Calculated properties

Task: estimate the r²SCAN+rVV10 result for Y2CuSe (R-3m, no. 166).
Answer: calculated density 5.66 g/cm³, decomposition energy (negative if stable) 95 meV per atom, E_coh 4.95 eV/atom and electronic DOS g(EF) 0.68 per eV per atom

Task: estimate the Boltzmann equation in r²SCAN result for Mg2ZnSe2S (Cmc2_1, no. 36).
Answer: r2SCAN BTE coherent share of κ_lat at 300 K 1.28 %, max/min LTC anisotropy at 300 K (DFT-r2SCAN + BTE) 1.13, smallest principal value of the lattice thermal conductivity tensor at 300 K calculated with the r²SCAN functional 9.80 W m⁻¹ K⁻¹, mean fractional phonon linewidth at T = 300 K from r²SCAN Boltzmann transport calculations 1.10 % and r2SCAN BTE lattice thermal conductivity at 300 K, averaged over x, y and z 10.56 W m⁻¹ K⁻¹

Q: What does r²SCAN+rVV10 give for Ag2CdSiTe4 (I-4, no. 82) (temperature: 300)?
A: The c-axis phonon thermal conductivity κph at T = 300 K (Boltzmann transport equation, r²SCAN meta-GGA) is 0.72 W m⁻¹ K⁻¹.

Task: estimate the r²SCAN result for Ca2Cu6P5 (I4/mmm, no. 139).
Answer: net transport spin polarization along the majority-spin direction 0.00 %, min. plasma freq. over all directions 2.17 eV, maximum plasma frequency over all directions 3.40 eV, electron mean free path–resistivity product λρ_0 31.9 10⁻¹⁶ Ω m², resistivity times electron mean free path along the axis where the product is smallest 26.3 10⁻¹⁶ Ω m² and ρ0λ along the worst transport axis 55.5 10⁻¹⁶ Ω m²

Task: estimate the Boltzmann equation in the hybrid HSE06 result for BaTe2O6 (Cmcm, no. 63).
Answer: ratio of coherences' conductivity κC to total lattice thermal conductivity at 300 K (Boltzmann equation, HSE06) 25.53 %, anisotropy factor κ_lat(max)/κ_lat(min) at T = 300 K from the BTE with the HSE06 hybrid functional 5.29, lowest directional lattice thermal conductivity at 300 K from the Boltzmann transport equation with HSE06 0.41 W m⁻¹ K⁻¹, HSE06 average phonon linewidth-to-frequency ratio at 300 K 4.8 % and HSE06 lattice thermal conductivity κ_lat at 300 K, averaged over x, y and z 1.48 W m⁻¹ K⁻¹

Q: What does r²SCAN give for AuCu3-type YIn3 (Pm-3m, no. 221)?
A: The r2SCAN electron-phonon resistivity at 300 K in the lowest-resistivity direction, including any SOC correction is 13.45 micro-ohm cm.

Task: estimate the at 0 K, r²SCAN result for Ti2Sn3O10 (Cmm2).
Answer: largest linear electro-optic coefficient at constant strain 4.36 pm/V, maximum clamped EO figure of merit n³r/εr (εr in the field direction) 0.57 pm/V and clamped n³r along the optimal direction 49.7 pm/V

Task: estimate the r²SCAN result for NbP (I41md) (remark: without scattering by electrons; metallic, and in good metals electrons carry most of the heat; the lattice part leaves out scattering by electrons, so may be too high).
Answer: κ_lat along the a axis at 300 K from the phonon Boltzmann equation in r2SCAN 57.72 W m⁻¹ K⁻¹, phonon thermal conductivity along b at 300 K from r²SCAN Boltzmann transport calculations 57.72 W m⁻¹ K⁻¹, c-axis phonon thermal conductivity κph at T = 300 K (Boltzmann transport equation, r²SCAN meta-GGA) 38.80 W m⁻¹ K⁻¹, direction-averaged phonon thermal conductivity of the isotopically pure crystal at 300 K from the Boltzmann transport equation with r2SCAN 51.41 W m⁻¹ K⁻¹ and r2SCAN-BTE phonon thermal conductivity at 300 K, maximised over all directions 57.72 W m⁻¹ K⁻¹

Task: estimate the r²SCAN result for Sc4Co3Ru (P4/mmm, no. 123).
Answer: shear modulus 66 GPa and Young's modulus E 164 GPa

Q: What does r²SCAN give for Sc2TiGeN2 (P63/mmc)?
A: The shear modulus is 113 GPa and the Young's modulus E is 275 GPa.

Q: What does PBEsol give for B1 LaSe?
A: The formation enthalpy is -2.03 eV/atom.
In the lab, it shows a formation enthalpy of -405 kJ/mol, or -2.099 eV/atom (cubic, 298 K).

Q: What does r²SCAN give for Nb9Mo7 (P4/mmm, no. 123)?
A: The shear modulus is 67 GPa and the Young's modulus E is 183 GPa.

Task: estimate the r²SCAN result for the (01-18) BiScTe3 surface (R3m, no. 160).
Answer: surface energy γ 0.32 J m-2

Task: estimate the r²SCAN result for the (0 0 1) orthorhombic Ba2SiO4 surface.
Answer: surface energy γ 0.65 J m-2

Task: estimate the r²SCAN+DMFT at 600 K with a fixed double counting, paramagnetic, with an assumed rate for phonons result for MnCoGa (I4mm).
Answer: dc resistivity ρ at T = 600 K (DMFT) 164 micro-ohm cm and S (DMFT, 600 K) -15.6 μV/K

Task: estimate the HSE06 result for Sr6CdZr(BO3)6 (R-3, no. 148).
Answer: magnetization M 0.00 Bohr magnetons per atom